DFT results

The initial uptake of HfCl4 with no inhibitor on bare Cu(111) versus 4H-SiC(0001), with one OH on each top Si atom (precursor at 10 Pa) was studied in transition-state theory on optB88-vdW//r2SCAN+rVV10 (no better than guessing on published processes) (remark: r2SCAN+rVV10 missed its lab check on sticking probabilities; first steps on ideal surfaces, not a film's selectivity; the limits are for a further step that takes 1 s or no time; this approach missed its lab check on selectivity), where its lower bound of log10 of the Cu(111)-to-hydroxylated-SiC uptake-rate ratio at 150 °C equals -8.1, its lower bound of log10 of the Cu(111)-to-hydroxylated-SiC uptake-rate ratio at 250 °C equals -9.6, its lower bound of log10 of the Cu(111)-to-hydroxylated-SiC uptake-rate ratio at 350 °C equals -10.6, its upper limit of log10 of the uptake rate on Cu(111) over that on hydroxylated SiC at 150 °C equals 0.0, its upper limit of log10 of the uptake rate on Cu(111) over that on hydroxylated SiC at 250 °C equals 0.0 and its upper limit of log10 of the uptake rate on Cu(111) over that on hydroxylated SiC at 350 °C equals 0.0.